| compound | system | functional | remark | Bader charge of the reacting W atom at the transition state [e] | Bader charge of the reacting Hf atom at the transition state [e] | Bader charge of the reacting O atom at the transition state [e] |
|---|---|---|---|---|---|---|
| bare W(110) | reaction Hf(OiPr)4 → Hf(OiPr)3* + OiPr* (Hf(OiPr)4 = tetraisopropoxohafnium) at a full inhibitor layer of (dimethylamino)trimethylsilane (bound by SiMe3(NMe2) → SiC5H14N* + ½ H2; 2.0 per nm²), 1.48 nm² cell | r2SCAN+rVV10 | the inhibitors move aside, over an unknown barrier | 0.31 | 2.57 | -1.21 |